- the reaction HCOOH* → CHOH* + O* on Ru(0001) precovered with 1.9 (Cp) per nm², 1.59 nm² cell: harmonic transition-state theory on optB88-vdW//rev-vdW-DF2 (remark: the same calculation in rev-vdW-DF2 missed its lab check on clean surfaces' barriers; any barrier to entering the layer is left out) log10 of the reaction probability per collision from the gas (300 °C, if the layer doesn't block it) -4.1
- elementary step (CH₃)₃CNH₂* → CH₃C(CH₂)(CH₃)NH₂* + H* on NH-covered Mo(110) with 10.7 preadsorbed NH per nm², simulation cell of 1.12 nm² in the surface plane: harmonic transition-state theory on RPBE//rev-vdW-DF2 (remark: may be too fast, as any rise to the separated fragments isn't counted) log10 of the reaction probability per collision from the gas (300 °C, if the layer doesn't block it) -24.0
- CH₃CH(CH₃)OH* → CH₃C(CH₃)OH* + H* step on the (111) facet of Rh precovered with 1.3 hfac per nm², 1.57 nm² cell, hfac: hexafluoroacetylacetonate: harmonic transition-state theory on rev-vdW-DF2 (remark: this method missed its lab check on clean surfaces' barriers; any barrier to entering the layer is left out; may be too fast, as any rise to the separated fragments isn't counted) log10 of the reaction probability per collision from the gas (300 °C, if the layer doesn't block it) -0.6